Computed values

clean Ir(111), Cl atom (in Cl5W; bonded to W, and to Ir of the surface; one of 4 alike) of reacted WCl6 (split into Cl5W (on Ir) and Cl (on Ir)), surface coverage 0.98 nm⁻² | r2SCAN+rVV10 (remark: other products may be lower) | internuclear distance of the chlorine-tungsten bond: 2.54 Å | Cl–Ir bond length to the surface: 2.39 Å | vertical offset Δz from the highest non-H atom of the pre-adsorption surface: 2.4 Å
clean Mo(110), Cl atom (in Cl4W; bonded to W, and to Mo of the surface; one of 2 alike) of the adsorbed product of the step WCl5 → WCl4* + Cl*, surface coverage 0.89 nm⁻² | r2SCAN+rVV10 (remark: the product may have lower forms) | internuclear distance of the chlorine-tungsten bond: 2.40 Å | Cl–Mo bond length to the surface: 2.57 Å | vertical offset Δz from the highest non-H atom of the pre-adsorption surface: 2.7 Å
clean CoSi2(111) with the surface stacking sequence Si/Co/Si, Cl atom (in Cl2W; bonded to W) of reacted WCl5 (split into Cl2W (on Co and Si), 2 × Cl (on Si) and Cl (on Co and Si)), surface coverage 0.91 nm⁻² | r2SCAN+rVV10 (remark: other products may be lower) | internuclear distance of the chlorine-tungsten bond: 2.28 Å | vertical offset Δz from the highest non-H atom of the pre-adsorption surface: 3.1 Å
clean RuAl(110) slab, Cl atom (in Cl3W; bonded to W, and to Ru of the surface) of reacted WCl5 (split into Cl3W (on Al and Ru) and 2 × Cl (on Al and Ru)), surface coverage 1.00 nm⁻² | r2SCAN+rVV10 (remark: other products may be lower) | internuclear distance of the chlorine-tungsten bond: 2.41 Å | Cl–Ru bond length to the surface: 2.47 Å | vertical offset Δz from the highest non-H atom of the pre-adsorption surface: 2.6 Å